First-principles data

crystal; space group; theory; remark; highest-frequency Γ mode without LO–TO splitting [cm-1]
C6H9N3Te2; P21; PET-MAD-S 1.6+D3(BJ) (machine-learned potential); without LO-TO splitting; 3365
In3Al2P2Sb3; R3m; PET-OMat-S (machine-learned potential); without LO-TO splitting; 414
MoZrSnSe6; P312; rev-vdW-DF2; without LO-TO splitting; 233
CoFe4Ni3; C2; MEAM (force field); without LO-TO splitting; 286